DFT-LDA predicts that TiIrAl2 [I4/mmm] has a density of states within about 0.2 eV of the Fermi level of 0.911 states/eV per atom, a mean Fermi velocity of 2.530 10⁵ m/s, a spin polarisation near the Fermi level of 70.45 % and a largest spin moment on one atom of 1.019 μB.
DFT (PBEsol) gives an ultrathin sheet of H₂CdO₂ (biaxial in-plane strain ε = -1%) an electron affinity of 2.05 eV.
DFT (PBE) gives LuTaO₄ [P-4m2] a density of 10.39 g/cm³, a mean distance to the nearest neighbour of 2.062 Å, a lattice constant a of 3.550 Å, a lattice constant c of 5.324 Å and a mean distance from the Lu site to its 4 nearest neighbours of 2.121 Å. Experimentally, LuTaO4 (phase not stated) has a density of 9.75 g/cm³.
Tersoff (force field) predicts that Ge3Si5 [P3m1] has a volume of 21.0 Å³/atom.
DFT-LDA predicts that GeSiCSn [P3m1] has a density of states within about 0.2 eV of the Fermi level of 0.418 states/eV per atom and a mean Fermi velocity of 7.810 10⁵ m/s.
DFT (PBEsol) gives ScAlGa₂O₆ [R3] a density of 5.157 g/cm³, a mean distance to the nearest neighbour of 1.926 Å, a lattice constant a of 5.022 Å, a lattice constant c of 13.59 Å and a mean distance from the Sc site to its 6 nearest neighbours of 2.100 Å.
PET-OMAD-S (machine-learned potential) predicts that TiPt3Si4 [Pm] has a bulk modulus of 171 GPa.
DFT-LDA gives Ti2Mo3Ni [Cm] (at 3 GPa) a calculated band gap of 0.00 eV.
PET-MAD-S 1.6 (machine-learned potential) predicts that SrPbZrTiO₆ [Pmm2] (-3% uniaxial strain parallel to [001]) has a volume of 13.3 Å³/atom.
Stillinger-Weber (force field) gives Cd₃HgZn₂S₆ [P3m1] (remark: without LO-TO splitting) a top optical phonon of 445 cm-1.
DFT (PBEsol) predicts that GaGe [I-4m2] has a volume of 18.1 Å³/atom.
PBEsol+U predicts that ordered MnSe₀.₅Te₀.₅ [P2/m] (uniaxial strain ∥ [001]: +3%, transverse dimensions constant) has a net moment of 0.00 μB/atom.